First-principles data

Compound & Symmetry & System & Functional & Remark & Energy of the highest saddle above the substitutional guest [eV] \\
\hline
elemental tantalum (Ta) & #229 & diffusion of interstitial Be & PBEsol on r²SCAN geometries & the same calculation in r2SCAN missed its lab check & 1.90 \\